Simulation summary

cyclo[CH2CH2CH2CH2CHCH] adsorbed on Mo(321) was studied in detailed balance with unit sticking on optB88-vdW//rev-vdW-DF2 (remark: the same calculation in rev-vdW-DF2 missed its lab check on binding energies), where its log10(kd/s⁻¹) for desorption at 200 °C equals -2.0, its log10(kd/s⁻¹) for desorption at 300 °C equals 1.4 and its log10(kd/s⁻¹) for desorption at 400 °C equals 3.7.